W substituting for Ni in amorphous Ni₅₅W₄₅, averaged over sites by PBEsol on r2SCAN geometries (remark: not checked against measurements; a learned potential made the glass; only 1 site gave a value; sites were chosen for an easy hop of the host's atom) -> energy barrier for hopping into an adjacent Ni vacancy 0.23 eV